{"compound": "PtSi", "space_group": "Pnma", "system": "(111) surface, outer planes as cut: Pt/Si/Pt/Si2 at depths of 0.0/0.8/1.1/1.2 Å, axes: 5.7 × 3.6 × 6.0 Å", "method": "r2SCAN+rVV10//rev-vdW-DF2", "remark": "not checked against measurements", "E_surf [J/m2]": 1.62}
{"compound": "amorphous oxide with a metal composition of In:Ga:Zn = 1:2:1", "system": "O atom (neighbours Ga at 1.89 Å (which has 4 O), In at 2.22 Å (5 O), In at 2.23 Å (5 O), In at 2.44 Å (6 O); 1.75 Å from the defect) at an O vacancy (charge +2; the missing O was bonded to 2 In and 1 Ga; nearest metals Ga at 2.0 Å, In at 2.0 Å, In at 2.9 Å, In at 3.4 Å and Ga at 3.5 Å), 1 eV broadening, energy scale calibrated to ZnO's measured peak", "method": "LAK with a full core hole on r2SCAN geometries", "remark": "such values missed their lab check; a learned potential made the glass; includes a lasting rearrangement of the glass", "onset energy of the oxygen K-edge NEXAFS spectrum at the 0.25 Mb level [eV]": 531.83, "E_centroid (O K-edge XAS, 528–548 eV) [eV]": 538.15, "energy of the 1st of 3 peaks in the oxygen K-edge X-ray absorption spectrum [eV]": 533.1, "O K-edge XAS peak position (peak 2 of 3) [eV]": 536.8, "hν at O K-edge XAS peak 3 of 3 [eV]": 541.5}
{"compound": "amorphous HfO2 with 6.7 OH per nm²", "system": "reaction Hf(NMe2)4 → HfC8H24N4(H)* (in which the surface's O-H bond parts, with what it took from the surface in brackets; Hf(NMe2)4 = tetrakis(dimethylamido)hafnium) at a full inhibitor layer of (diethylamino)trimethylsilane (bound by SiMe3(NEt2) + H* → SiC3H9* + C4H11N; 2.5 per nm²), less one molecule per cell,, 1.19 nm² cell, gas at 10 Pa", "method": "transition-state theory on rev-vdW-DF2//r2SCAN+rVV10", "remark": "not checked against measurements; a product has no bond to the surface, and might desorb; one patch of a glass that a learned potential made; the product can fall back, so it assumes a further step that takes 1 s; with estimated vibrations", "log10 of the site-normalised net rate (s⁻¹) at 150 °C, parallel reactions not considered": -14.9, "log10 of the site-normalised net rate (s⁻¹) at 250 °C, parallel reactions not considered": -16.0, "log10 of the site-normalised net rate (s⁻¹) at 350 °C, parallel reactions not considered": -16.8}
{"compound": "gas-phase reaction TaCl4(OiPr) → TaCl4 + OiPr", "method": "CCSD(T)//PBE0-D3(BJ)", "remark": "not checked against measurements", "bond dissociation enthalpy at 298 K [kJ mol⁻¹]": 415.0}
{"compound": "gas-phase dissociative ionization e⁻ + Sn(NEtMe)4 → Sn(NEtMe)3⁺ + NEtMe + 2 e⁻", "method": "B2GP-PLYP-D3(BJ)//ωB97X-D3(BJ)", "remark": "not checked against measurements", "0 K thermochemical threshold energy [eV]": 8.43}
{"compound": "Pca2₁ ZrO2 with 12.5% Er on cation sites, compensated by vacancies on 3.12% of O sites", "system": "stress-free, one quasi-random Zr28Er4O62 cell, single domain, axis 1 the long one and 3 along the polarization as counted from fluorite", "method": "DFT (LDA)", "remark": "not checked against measurements; a more distorted form of the stress-free polar phase is lower", "elastic stiffness coefficient c44 (Voigt notation) [GPa]": 69, "elastic stiffness coefficient c55 (Voigt notation) [GPa]": 70, "elastic stiffness coefficient c66 (Voigt notation) [GPa]": 102}
{"compound": "pristine TiN(100)", "system": "reaction MoF6 → MoF5* + F* at a full inhibitor layer of acetic acid (bound by AcOH → C2H3O2* + ½ H2; 5.6 per nm²), 1.78 nm² cell", "method": "rev-vdW-DF2//r2SCAN+rVV10", "remark": "not checked against measurements; from a constrained structure, not a true saddle; the inhibitors move aside, over an unknown barrier; the top may be a constrained point on the way into the layer", "transition-state energy relative to the separated reactants [eV]": 0.23, "shift of the transition-state energy by the inhibitor, inhibited less uninhibited surface, each at its best site [eV]": 3.85}
{"compound": "polar orthorhombic (Pca21) HfO2 with Ce on 6.25% of the cation sites", "system": "(001) film at 0% biaxial strain, one quasi-random Hf30Ce2O64 cell, lowest unconstrained path found for polarization reversal in 32 formula units", "method": "HSE06 on r2SCAN+rVV10 geometries", "calculated band gap (at the transition state) [eV]": 4.00}
{"compound": "H_i in a-In-Ga-O (In:Ga = 1:2)", "system": "180-atom sample no. 8, Fermi level at the conduction band minimum, against ½H2", "method": "DD-PBE0", "remark": "a learned potential made the glass; the activation energy is too high, to judge by measurements", "sum of the lowest formation energy and the long-range migration barrier, charge +1 [eV]": 1.16}
{"compound": "gaseous ZnMe(nBu)", "method": "PBE0-D3(BJ)", "shortest Zn–C bond distance between the central atom and a ligand [Å]": 1.929, "maximum Zn-C distance between the central atom and its ligands [Å]": 1.942, "IAO atomic charge at the Zn centre [e]": 1.16, "q(Zn) of the central atom from Bader analysis [e]": 0.81}
{"compound": "the aqueous cleavage of the Si-N bond of Si(NH2)3-N(CH3)SiH3 (a cluster model of SiCN) by HF2⁻", "system": "3 further explicit waters, etchant at 1 mol/L, associative path", "method": "r2SCAN-D4/SMD//B3LYP-D4", "remark": "this method missed its lab check; in ωB97M-V/SMD it lies below a neighboring minimum, so is no barrier from that side", "G_rel of the 2nd TS (H transfer, 25 °C, reference: reactants at infinite separation) [kJ mol⁻¹]": 22.6, "free energy of the H-transfer transition state TS3 relative to the isolated reactants at 25 °C [kJ mol⁻¹]": 25.5}
{"compound": "a-TiO2 with an OH site density of 4.1 sites/nm²", "system": "reaction MoO2Br2 → MoO2Br* + Br*, 1.46 nm² cell", "method": "r2SCAN+rVV10", "remark": "not checked against measurements; one patch of a glass that a learned potential made", "reaction energy before product desorption, relative to the separated reactants [eV]": -1.14}
{"compound": "surface reaction SiCl2I2_ads → SiCl2I_ads + I_ads on C54-type TiSi2(131) terminated by both Si and Ti atoms (axis convention a < b < c)", "method": "harmonic transition-state theory on optB88-vdW//rev-vdW-DF2", "remark": "the same calculation in rev-vdW-DF2 missed its lab check on barriers; an adsorbate has partly split; it probably has a faster way to split", "log10(k1/s⁻¹), forward step, T = 200 °C": 12.2, "log10(k1/s⁻¹), forward step, T = 300 °C": 12.2, "log10(k1/s⁻¹), forward step, T = 400 °C": 12.2}
{"compound": "amorphous oxide with a metal composition of In:Ga:Zn = 1:4:1", "system": "In atom (bonded to 5 O; 2.95 Å from the defect) at interstitial H (charge -1; as a hydroxyl; nearest metals Ga at 2.4 Å, Ga at 2.4 Å, Ga at 2.5 Å, In at 2.7 Å and In at 2.9 Å)", "method": "DFT-r2SCAN", "remark": "not checked against measurements; a learned potential made the glass; metals trap two of the electrons, and in HSE06 such forms are almost never as stable as charge +1; includes a lasting rearrangement of the glass; without the cell's charged background, about 0.2 eV higher per unit of positive charge; with the core hole its sign may differ", "initial-state In 1s core-level binding energy shift relative to the In average in the defect-free film [eV]": -0.10, "initial-state In 1s core-level binding energy shift relative to the same atom in the defect-free structure [eV]": -0.45}
{"compound": "bare Pt(111)", "system": "inhibitor layer of aniline (bound by aniline → aniline*), 1.67 nm² cell", "method": "RPBE//r2SCAN+rVV10", "remark": "r2SCAN+rVV10 missed its lab check on layers' densities and losses", "saturation coverage, until sites run out or further molecules gain over 1.0 eV less than the first [molecules per nm²]": 2.4}
{"compound": "pristine GaN(10-10)", "system": "surface N atom (bonded to 4 Ga; 0.9 Å below the surface's top heavy atom; one of 6 alike)", "method": "r2SCAN+rVV10", "minimum N–Ga bond length [Å]": 1.90, "distance from N to its farthest bonded Ga neighbor [Å]": 2.01}
{"compound": "Σ3 (112)[1-10] symmetric tilt grain boundary of CsCl-structured RuAl with substitutional Mg on Al sites", "system": "1.15 solute atoms per nm²", "method": "LAK + Landauer transport", "remark": "the same calculation in r2SCAN missed its lab check on pure metals' clean boundaries; may not be converged", "additional specific resistance due to the solute [fΩ m²]": 0.024, "specific resistance (resistance × area) [fΩ m²]": 0.721, "mean electron reflectance [%]": 49.6, "Landauer conductance divided by cross-sectional area [×10¹⁵ S/m²]": 0.6873}
{"compound": "Si0.5Ge0.5(100)-p(2×2) (clean, buckled dimers)", "system": "recoil ejection of Ge from the surface, kick 25° from the outward normal at a random open azimuth to the Ge atom, which has 2 Ge-Ge and 1 Ge-Si bonds to the surface and is outermost, 1.22 nm² cell at 0 K", "method": "r2SCAN molecular dynamics", "remark": "not checked against measurements; from the kinematics of one elastic head-on hit from behind, so not a sputtering threshold", "lowest helium ion kinetic energy that can impart the threshold recoil [eV]": 33.0, "lowest neon ion kinetic energy that can impart the threshold recoil [eV]": 9.59, "lowest argon ion kinetic energy that can impart the threshold recoil [eV]": 7.13, "lowest krypton ion kinetic energy that can impart the threshold recoil [eV]": 6.56, "lowest xenon ion kinetic energy that can impart the threshold recoil [eV]": 7.11, "threshold incident electron energy Eth for knock-on ejection [keV]": 183}
{"compound": "gas-phase dissociative electron attachment e⁻ + Ta(O)H(OiPr)2 → TaH(OiPr)2⁻ + O", "method": "B2GP-PLYP-D3(BJ)//ωB97X-D3(BJ)", "remark": "not checked against measurements; spin-contaminated", "0 K thermochemical threshold energy [eV]": 8.51}
{"compound": "Ag at the coincidence interface of Cu(001) with TiN(001)", "system": "substituting for Cu 0.9 Å from the interface plane, one solute atom per 0.83 nm², matched at 13:9 surface cells, rotated by 33.7°, TiN strained by 1.5% and 1.5%", "method": "DFT-r2SCAN", "remark": "not checked against measurements; an idealized interface, with no sites tried inside the TiN", "impurity segregation energy with respect to the substitutional position in bulk Cu (negative = attractive) [eV]": -0.20}
{"compound": "reaction SiH4* + Cl* → SiH3* + HCl* on Ni/Si-terminated NiSi(010) (axes b < a < c)", "method": "r2SCAN+rVV10//rev-vdW-DF2", "remark": "the same calculation in rev-vdW-DF2 missed its lab check", "activation energy relative to the separately adsorbed reactants [eV]": 1.37}
{"compound": "low-density a-InGaZnO4 (ρ = 5.24 g/cm³)", "system": "In atom (bonded to 4 O at 2.01 to 2.11 Å), defect-free, quenched sample 4", "method": "r2SCAN with semicore states", "remark": "such values missed their lab check, which had only other elements; a learned potential made the glass; the sign means little, as η is near 1", "¹¹⁵In quadrupole coupling C_Q (eQV_zz/h) [MHz]": 319}
{"compound": "the gas-phase dissociative electron attachment e⁻ + NbF3 → NbF2⁻ + F", "method": "PBE0-D3(BJ)//ωB97X-D3(BJ)", "remark": "not checked against measurements; a ground state's spin is unsure", "0 K thermochemical threshold energy [eV]": 4.76}
{"compound": "low-cristobalite SiO2(101) (single-silanol coverage: 4.9 nm⁻²)", "system": "band of the O-H stretch of OH bonded to Si (2 modes per cell) at the reacting site before the step O-H* + RuCp2 → O-Ru(C5H5)* + CpH, 1.6 nm² cell", "method": "DFT-PBEsol", "remark": "such values missed their lab check in r2SCAN+rVV10", "harmonic freq. (intensity-weighted avg.) [cm-1]": 3588}
{"compound": "product complex for the gas-phase ligand-exchange reaction MoBr4 + AlH(CH3)2 → MoHBr3 + Al(CH3)2Br", "system": "triplet", "method": "ωB97X-D3(BJ)", "scissile Mo–Br bond distance [Å]": 2.63, "MBO of the Mo–Br bond that breaks in the reaction": 0.60, "scissile Al–H bond distance [Å]": 4.19, "MBO of the Al–H bond that breaks in the reaction": 0.00, "distance between the Mo and H atoms that become bonded in the reaction [Å]": 1.65, "MBO of the Mo–H bond that forms in the reaction": 0.97}
{"compound": "pair of neutral As atoms in vacuum", "system": "lowest electronic state found, classical scattering by the repulsive part of the potential, by centre-of-mass energy", "method": "scalar-relativistic ωB97M-V", "remark": "not checked against measurements", "momentum transfer cross-section σmt at a collision energy of 100 eV [Å²]": 3.92, "momentum transfer cross-section σmt at a collision energy of 300 eV [Å²]": 2.44, "momentum transfer cross-section σmt at a collision energy of 1000 eV [Å²]": 1.37, "momentum transfer cross-section σmt at a collision energy of 3000 eV [Å²]": 0.709}
{"compound": "an isolated pair of neutral In and Ba atoms", "system": "lowest electronic state found, spin-unrestricted", "method": "scalar-relativistic ωB97M-V", "remark": "unlike r2SCAN's", "number of spin-up minus spin-down electrons with the atoms 0.6 Å apart": 3, "number of spin-up minus spin-down electrons with the atoms 0.9 Å apart": 3}
{"compound": "surface reaction CH3NH_ads → CH3N_ads + H_ads on IrAl(110), Al/Ir termination", "method": "r2SCAN+rVV10//rev-vdW-DF2", "remark": "the same calculation in rev-vdW-DF2 missed its lab check", "forward activation barrier from the adsorbed reactant [eV]": 0.88}
{"compound": "L21 Ni2ZrAl", "system": "r2SCAN structure", "method": "DFT-r2SCAN", "remark": "the lattice has imaginary phonons at 295 K in one or more functionals", "specific Sharvin conductance, (001) plane [×10¹⁵ S/m²]": 0.701, "specific Sharvin conductance, (110) plane [×10¹⁵ S/m²]": 0.783, "specific Sharvin conductance, (111) plane [×10¹⁵ S/m²]": 0.849}
{"compound": "PbF2 in its bulk form", "space_group": "Fm-3m", "system": "etch reaction PbF2(s) + CH4(g) → PbF(CH3)(g) + HF(g)", "method": "HSE06-D3(BJ)//r2SCAN+rVV10", "remark": "only r2SCAN+rVV10 has a lab check's verdict", "energy of the overall reaction per atom removed [eV]": 3.91}
{"compound": "Mo bulk crystal", "space_group": "Im-3m", "system": "etch reaction Mo(s) + 3 CO(g) → Mo(CO)3(g)", "method": "rev-vdW-DF2//r2SCAN+rVV10", "remark": "only r2SCAN+rVV10 has a lab check's verdict", "energy of the overall reaction per atom removed [eV]": 0.25}
{"compound": "one Na atom on free-standing monolayer h-BN with a four-atom hole (one B and its three neighbours)", "system": "at the transition state for passing through", "method": "r2SCAN+rVV10", "out-of-plane distance from the center plane of the sheet [Å]": 0.00, "net Bader charge of Na [e]": 0.83, "Hirshfeld magnetic moment of Na [μB]": 0.05, "total magnetization [μB]": 1, "nearest-neighbour Na–B distance [Å]": 2.35, "distortion energy of the sheet [eV]": 0.42}